Computed values

GaAlN2 (Cm), -0.5% uniaxial strain along [010]
functional: PBEsol
hole mass (harmonic mean over directions): 0.632 m_e
energy relative to the unstrained cell: 0.280 meV/atom
uniaxial stress, positive in tension: -1.534 GPa